DFT results

## hexagonal La2O3 [P-3m1], Al on La's site next to Al on La's site, charge +1, spin 1/2, about C1 symmetry, nucleus: La with 7 O at 2.35 to 2.88 Å, 2.75 Å from the atom with the most spin, mean of 2 alike
HSE06 results
remark: the isotropic part lacks core polarization
principal ¹³⁹La hyperfine coupling of smallest magnitude: -12.8 MHz
principal ¹³⁹La hyperfine coupling of second-largest magnitude: -14.3 MHz
largest-magnitude principal value of the ¹³⁹La hyperfine tensor: -16.6 MHz

## ordered Hf0.5Zr0.5O2 [#7], lanthanum–carbon defect pair (La_{Zr}–C_{O}), polar orthorhombic phase, Hf and Zr in alternate (001) planes, charge 0, spin 1/2, on the O site with 1 Hf and 2 Zr at a mean 2.11 Å, about C1 symmetry, nucleus: La with 7 O at 2.33 to 2.97 Å and 1 C at 2.53 Å, part of the defect, 2.53 Å from the atom with the most spin
HSE06 results
remark: the isotropic part lacks core polarization
principal ¹³⁹La hyperfine coupling of smallest magnitude: -21.4 MHz
principal ¹³⁹La hyperfine coupling of second-largest magnitude: -40.6 MHz
largest-magnitude principal value of the ¹³⁹La hyperfine tensor: -45.9 MHz